DFT results

crystal, space group, case, method, "r_min(Mo–O), charge state q = +2 [Å]", "r_min(Mo–O), charge state q = +1 [Å]", "r_min(Mo–O), charge state q = 0 [Å]", "r_min(Mo–O), charge state q = -1 [Å]"
rhombohedral BaTiO3, R3m, interstitial Mo, DD-RSH-CAM, 2.03, 2.04, 2.04, 2.05